r2SCAN predicts that substitutional P on the Si site neighboring substitutional N on the C site in 4H-SiC (4H polytype, charge 0, on the C site with 4 Si at 1.88 to 1.90 Å and the Si site with 4 C at 1.88 to 1.89 Å, atom: P with 3 C at 1.80 to 1.81 Å and 3 Si at 2.50 to 2.52 Å, part of the defect) has a Bader charge of P (ground state) of 1.32 e.
ωB97M-V without VV10//ωB97X-D3(BJ) predicts that gaseous GeHEt3 (name: triethylgermane) (remark: not checked against measurements) has a mean static electronic polarizability of 16.0 Å³.